{"compound": "GaN₂Ti₃", "space_group": "P6₃/mmc, No. 194", "system": "dilute limit of Os doping", "method": "r2SCAN meta-GGA", "heat of solution of Os on Ga's site [eV]": 0.32, "heat of solution of Os on Ga's site at saturation [eV]": 1.34, "change of volume by one atom of Os on Ga's site [Å³]": -1.5}